| formula | case | functional | remark | result |
|---|---|---|---|---|
| adsorbate-free Al(111) | band of the torsion of CH3 bonded to N (one mode per cell) at the reacting site after the step SiMe3* → SiMe2* + Me* (earlier: SiMe3(NMe2) dissociates at its bond to NMe2), slab model with a cell area of 1.1 nm² | rev-vdW-DF2 | such values missed their lab check in r2SCAN+rVV10; the product may have lower forms | wave number (harmonic) 296 1/cm |
| In-Zn-O in the amorphous phase (In:Zn at. ratio 1:5) | Zn atom (bonded to 4 O at 1.90 to 2.02 Å), non-defective cell, melt-quench realization 6 | r2SCAN with semicore states | such values missed their lab check; a learned potential made the glass | C_Q(⁶⁷Zn) 20.6 MHz |
| the aqueous cleavage of the Si-N bond of Si(NHSiH3)(NH2)2-NHSiH3 (a cluster model of silicon nitride) by HF with H3PO4 | 3 further explicit waters, etchant at 1 mol/L, its parts already together, associative path | ωB97M-V/C-PCM//B3LYP-D4 | this method missed its lab check; the change with temperature is unreliable; probably overstates the barrier, as another protonated group would leave first; ωB97M-V's Si-N barriers are far below those from measured etch rates | lg(k/s⁻¹) per bond from Eyring theory at 80 °C and c(preassociated etchant) = 1 mol/L 7.1; lg(k/s⁻¹) per bond from Eyring theory at 160 °C and c(preassociated etchant) = 1 mol/L 6.3 |
| amorphous In$_{2}$O$_{3}$ with an amorphous HfO$_{2}$ overlayer | In atom (bonded to 6 O at 2.11 to 2.32 Å; 4.3 Å from the defect's centre; 2.1 Å into the amorphous In2O3 from the interface) at an In vacancy with added 3 H (charge +6; 3.0 Å into the amorphous In2O3 from the interface) in a stack | hybrid DFT (HSE06) | one small model of the interface; includes a wider rearrangement of the stack; an unsure alignment | ground-state In partial charge from intrinsic atomic orbitals 1.21 e |